Calculated properties

formula & case & theory & remark & negative-ion vertical detachment energy [eV] \\
\hline
gaseous Si(CH2SiMe3)F3 & name: trifluoro(trimethylsilylmethyl)silane & CCSD(T)//ωB97X-D3(BJ) & not checked against measurements; the ion is at best metastable & 1.80 \\
gaseous Cr(C6H6)(CO)3 & name: (benzene)tricarbonylchromium & B2GP-PLYP-D3(BJ)//ωB97X-D3(BJ) & not checked against measurements; the double hybrid and the other functionals disagree; spin-contaminated; the ion is at best metastable & -0.06 \\